DFT results

Q: What does linear response in r²SCAN give for Ho₇S₈ (holmium sulfide) (Fm3̄m)?
A: The electron-phonon coupling constant λ is 0.41.

Q: What does TASK give for ScNb₂O₆ (scandium niobium oxide) (P2₁/c)?
A: The calculated band gap E_g is 0.00 eV.

Task: estimate the DFT-r2SCAN result for the (101) face of intermetallic Fe₈Ga (I4/mmm).
Answer: specific surface energy 2.26 J/m^2

Task: estimate the DFT-r2SCAN result for the (100) surface of Sc6Fe2Cd (Immm).
Answer: specific surface energy 1.24 J/m^2